Simulation summary

- brookite TiO2 with 4 Al for Ti and 4 Ta for Ti in 8 formula units, lowest arrangement found, stress-free, space group Pca21: r²SCAN+rVV10 (remark: not checked against measurements; the brookite cell's phonons weren't tested) mean bond length of Ta 1.970 Å, effective coordination number of Ta 5.7, mean bond length of Al 1.909 Å, effective coordination number of Al 6
- baddeleyite-type HfO2, tungsten interstitial, charge +2: DFT-r2SCAN (remark: such values missed their lab check) initial-state O 1s binding-energy shift from the perfect crystal (one atom 2.1 Å from the defect's centre, the 3rd highest in value of 3 sorts there) 0.89 eV, initial-state O 1s binding-energy shift from the perfect crystal (one atom 2.1 Å from the defect's centre, the 2nd highest in value of 3 sorts there) 1.18 eV, initial-state O 1s binding-energy shift from the perfect crystal (one atom 2.1 Å from the defect's centre, the highest in value of 3 sorts there) 1.32 eV, initial-state O 1s binding-energy shift from the perfect crystal (one atom 2.2 Å from the defect's centre, the lower in value of 2 sorts there) 0.72 eV, initial-state O 1s binding-energy shift from the perfect crystal (mean over 2 atoms 2.2 Å from the defect's centre, the higher in value of 2 sorts there) 1.02 eV, initial-state O 1s binding-energy shift from the perfect crystal (one atom 2.3 Å from the defect's centre) 1.08 eV
- amorphous In-Ga-Zn oxide (In:Ga:Zn = 3:1:1), In atom (neighbours O at 2.08, 2.09, 2.24 and 2.37 Å; nearest metal Ga at 3.11 Å; 1.89 Å from the defect) with the most spin in its sphere at an O vacancy (charge +1; the missing O was bonded to 3 In and 1 Ga; nearest metals In at 1.9 Å, Ga at 2.0 Å, In at 2.7 Å, In at 2.7 Å and In at 3.6 Å): HSE06 on r²SCAN geometries (remark: a learned potential made the glass; this form is never the stable one in HSE06) net s spin on the atom (in its PAW sphere) 0.092 electrons, net p spin on the atom (in its PAW sphere) 0.068 electrons, net d spin on the atom (in its PAW sphere) 0.008 electrons
- a-SiO2 with a surface OH coverage of 4.1 per nm², reaction O-H* + Ru(PhEt)(Et-chd) → O-Ru(PhEt)(Et-chd·H)* (Ru(PhEt)(Et-chd) = (1-ethyl-1,4-cyclohexadiene)(ethylbenzene)ruthenium) at a full inhibitor layer of (dimethylamino)trimethylsilane (bound by SiMe3(NMe2) + H* → SiC3H9* + C2H7N; 2.8 per nm²), 1.45 nm² cell, gas at 10 Pa: transition-state theory on ωB97M-V//r²SCAN+rVV10 (remark: not checked against measurements; a higher saddle may lie on the way; a spectator ligand has slipped on or left its metal; an unconfirmed saddle; crowded by its periodic images; one patch of a glass that a learned potential made; the slab has a lower form; with estimated vibrations) Arrhenius activation energy of the reaction from the adsorbed state (250 °C) 3.70 eV, log10 of the rate constant of the reaction from the adsorbed state in s⁻¹ (250 °C) -22.7, log10 of the forward rate per site in s⁻¹, ignoring the reverse reaction (250 °C) -31.5
- β-Si3N4, arsenic replacing silicon, charge +1, atom: N with 2 Si at 1.76 Å and 1 As at 1.78 Å, 1.8 Å from the defect: HSE06 ΔSCF on r²SCAN geometries (remark: such values missed their lab check) core-level N 1s binding-energy shift (relative to the same site in the perfect crystal) 1.34 eV, core-level N 1s binding-energy shift (relative to the mean over N's sites in the perfect crystal) 1.44 eV
- Cl-adsorbed GaAs(110) (θ = 11.8 Cl/nm², initially adsorbate-free surface), removal of one surface atom as AsCl3(g), 1.35 nm² cell: r²SCAN+rVV10 (remark: not checked against measurements; a rebuilt layer, which a real surface needn't reach; an upper bound) removal energy (at the easiest site found, with any ligands taken from the surface) 1.89 eV
- gaseous ZnCl(OH), name: chloro(hydroxo)zinc: binary-encounter-Bethe (BEB) theory on Hartree-Fock orbitals with an ωB97M-V threshold (remark: not checked against measurements) peak total electron-impact ionization cross section 7.63 Å², electron energy at the peak of the ionization cross section 84 eV
- wurtzite AlN with Zn on 4.17% of the cation sites and Zr on 4.17% of the cation sites, stress-free, one quasi-random Al44Zn2Zr2N48 cell, uniform polarization reversal through the layered hexagonal structure: r²SCAN+rVV10 (remark: not checked against measurements) switching barrier 208.8 meV per formula unit, energy of the reversed state relative to the start, with the dopants left in place 2.8 meV per formula unit, spontaneous polarization (half the charge switched along c) 131.1 μC/cm²
- 6-cation-layer free-standing (10-10) slab of hexagonal wurtzite GaN (P63mc), 2×1 cell, with 1 H2O taken up on each face per 33 Å² cell: r²SCAN+rVV10 (remark: not checked against measurements; sensitive to the arrangement of H) magnitude of the difference between its faces' vacuum levels 0.00 eV, change in ionisation energy from the bare film (from the bulk band edge, mean of both faces) -1.53 eV
- Sn-substituted rutile TiO2 (1 Sn_Ti per 8-f.u. cell), (001) film at 0% biaxial strain, space group C2/m, the ideal rutile cell's axes a ≤ b, single domain at 0 K and fixed strain: DFT (LDA) (remark: the same calculation in r2SCAN+rVV10 missed its lab check; undoped rutile TiO2 comes out much too soft) mean static permittivity 338, static permittivity normal to the film 195, static permittivity along a 409, static permittivity along b 409, static permittivity along c 195
- OH adsorbed on a clean amorphous InGaZnO4 surface, coverage 0.86 per nm², intact: r²SCAN+rVV10 (remark: the gap nearly closes, so it's sensitive to the cell and method; one small patch, and a learned potential made the glass) shortest bond from adsorbate O to surface Zn 1.94 Å, largest change in O-H bond length on adsorption -0.013 Å
- amorphous InGaO_x (In/Ga = 3/1), O atom (bonded to 4 In at 2.10 to 2.31 Å) (the higher in coupling of 2 such), defect-free, quenched sample 4: r²SCAN with semicore states (remark: such values missed their lab check; a learned potential made the glass) quadrupole coupling C_Q of ¹⁷O -1.96 MHz